{"compound": "antiparallel bilayer of WSe2 sliding from AbA BaB to AbA CbC stacking", "system": "stacking sequence read from the bottom up, capital letters denote anions", "method": "LDA", "remark": "not checked against measurements", "lattice constant set equal to that of the freestanding monolayer [Å]": 3.252, "interlayer sliding barrier starting from the AbA BaB configuration [meV per unit cell]": 39.17, "sliding barrier per area (initial stacking AbA BaB) [meV/Å^2]": 4.275, "sliding barrier ΔE from the AbA CbC state [meV per unit cell]": 1.71, "interlayer τ_max (sliding from AbA BaB) [MPa]": 832}
{"compound": "a bilayer of α-In2Se3 (fourfold side down) on α-In2Se3 (fourfold side up) sliding from AcBbA BcCaB to AcBbA CaAbC stacking", "system": "under a vertical pressure of 1 GPa, sites lettered from the bottom, anions in capitals", "method": "rev-vdW-DF2", "remark": "not checked against measurements; a layer's own planes slip at some shifts, so it may keep its form only by symmetry", "lattice constant set equal to that of the freestanding monolayer [Å]": 4.057, "change in the electrostatic potential jump, upper minus lower vacuum [mV]": 28.7, "2D ferroelectric polarization (half the magnitude of the out-of-plane dipole change per area on switching) [pC/m]": 0.127}